First-principles data

formula	symmetry	method	spectral reflectance R(λ) at 450 nm [%]	spectral reflectance R(λ) at 550 nm [%]	spectral reflectance R(λ) at 633 nm [%]	spectral reflectance R(λ) at 650 nm [%]
MgNiRhSb	F-43m	r2SCAN meta-GGA	51	42	38	38
CaPdBi	Pnma, #62	r2SCAN meta-GGA	41	38	34	33
AgZn6Al2	C2/m	r2SCAN meta-GGA	70	70	69	68
SrNb₃S₆	P6₃/mcm, #193	r2SCAN meta-GGA	38	34	32	31